LDA predicts that Ti2ZrCo3 in P4/mmm, no. 123 (cell parameters taken from Hf2ZrCo3) has an electronic density of states near the Fermi level (within about 0.2 eV) of 1.303 states/eV per atom and a maximum local spin moment of 0.000 μ_B.